ScZr2Au6 in C2/m, (100) surface, 4.3 Å film
functional: DFT-HSE06
workfunction: 3.5 eV

Pd8Cu2In in C2/m, (100) surface, 6.6 Å film
functional: r2SCAN+SOC
calculated energy band gap: 0.0 eV

Ca$_2$ZnGa$_6$ in C2/m, (110)-oriented surface, slab thickness = 10.1 Å
functional: DFT-HSE06
calculated energy band gap: 0.0 eV

Pd4AuSn in C2/m, (110) surface, 7.1 Å film
functional: DFT-r2SCAN
remark: doubtful
near-Fermi-level density of states (DOS, window half-width ≈ 0.2 eV): 0.463 states/eV per atom

EuPtGe in P2$_1$3
functional: DFT-HSE06
remark: doubtful: it includes the strain energy of another functional's geometry
enthalpy of formation: -1.0 eV/atom

Rb2NiF5 in P4/mmm, Cs substituting for Rb, 1 in 8
functional: DFT-r2SCAN
substitution energy E$_{sub}$: 0.1 eV

Ti$_3$Cu$_2$Ga in P4/mmm, Hg dopant on a Ga site (Hg$_{Ga}$), site fraction 1/4
functional: HISS
near-Fermi-level density of states (DOS, window half-width ≈ 0.4 eV): 0.740 states/eV per atom

Sc$_2$Sb in P4/nmm, (101)-oriented surface, slab thickness = 3.7 Å
functional: DFT-r2SCAN
near-Fermi-level density of states (DOS, window half-width ≈ 0.2 eV): 1.738 states/eV per atom